Simulation summary

Q: What does PBEsol give for V diffusion along the Σ7 (21-30)[0001] symmetric tilt grain boundary in hcp Ru (remark: the same calculation in r2SCAN missed its lab check)?
A: The activation energy including any defect formation (along [0001]) is 2.32 eV and the activation energy including any defect formation (along [4-510]) is 3.76 eV.

Task: estimate the HSE06 on r2SCAN geometries result for a Ga atom (neighbours O at 1.81, 1.85, 1.85 and 1.94 Å; nearest metal Ga at 2.83 Å; 2.6 Å from the defect) at interstitial H (charge +1; as a hydroxyl; nearest metals Ga at 2.5 Å, Ga at 2.6 Å, Ga at 3.1 Å, Ga at 3.4 Å and Ga at 3.5 Å) in amorphous ternary oxide containing gallium and zinc in a mole ratio of 5 to 1 (remark: such values missed their lab check; a learned potential made the glass).
Answer: quadrupole coupling C_Q of ⁷¹Ga -25.0 MHz and field-gradient asymmetry η 0.65